{"compound": "Ag2GeSiS4", "space_group": "Pmn21", "system": "(010) slab, d_slab = 12.8 Å", "method": "TASK", "ionization energy [eV]": 5.5}
{"compound": "CaBi2O4", "space_group": "C2/m", "system": "(001) slab, d_slab = 12.2 Å", "method": "DFT-r2SCAN", "ionization energy [eV]": 5.8}